Task: estimate the DFT-r2SCAN result for TiO (space group P-62m).
Answer: density ρ 5.17 g/cm3, energy of cohesion 6.57 eV/atom and density of states at the Fermi level 0.091 per eV per atom
In the lab, TiO (cubic, Fm-3m) shows a density of 4.93 g/cm³. In the lab, TiO (phase not stated) shows a cohesive energy of 1238.8 kJ/mol (enthalpy of atomisation at 298.15 K).

Q: What does DFT-r2SCAN give for BeHgTe₂ (space group P4̄m2)?
A: The atomic volume is 28.5 Å^3/atom.

Q: What does DFT-r2SCAN give for TaCr₁₅LaSr₁₅O₆₄ (space group P4̄)?
A: The theoretical VBM–CBM gap is 2.09 eV.

Task: estimate the derived from a search for surface states (r2SCAN) result for magnesium silicon nitride (space group Pmc2₁).
Answer: surface-to-bulk band gap ratio (semilocal DFT) 68 %

Q: What does DFT-r2SCAN give for Al₂Ru₃ (space group I4/mmm)?
A: The shear modulus is 139 GPa and the modulus of elasticity is 349 GPa.

Task: estimate the RPA, on RPBE's structures result for the (001) surface of BiCuS (space group P1) (sites: 1) (remark: relaxed again to a volume 10% larger than its try's).
Answer: ΔE_H* (RPA) 0.35 eV, ΔE_Cl* (RPA) -0.40 eV and RPA adsorption energy difference ΔE_H* − ΔE_Cl* 0.76 eV

Q: What does r2SCAN+U give for LiCo₁₅Te₈O₂₄F₁₆ (space group P1)?
A: The atomic volume is 12.5 Å^3/atom.

Task: estimate the DFT-r2SCAN result for Tl3VO4 (space group Imm2).
Answer: formation energy from the elements -1.69 eV/atom

Q: What does DFT-r2SCAN give for AuNb₂TaC₂S (space group R3m)?
A: The atomic volume is 14.1 Å^3/atom.

Q: What does DFT-r2SCAN give for the (100) surface of SmRh2Ge2 (space group P4/nmm)?
A: The surface energy per unit area is 1.38 J/m^2.

Task: estimate the DFT-r2SCAN result for Zr₉In₆N₁₃ (space group P3̄m1).
Answer: theoretical VBM–CBM gap 0.00 eV

Task: estimate the DFT-r2SCAN result for CdMn₅Sb₃ (space group P4/nmm).
Answer: formation energy from the elements -0.13 eV/atom